With an optimally tuned hybrid (PBE-based), we obtain for MgHgSe₂ (I4̄2d) a tuned share of exact exchange at short range of 35.1 % and a spread of the Wannier function that it's tuned on of 2.51 Å².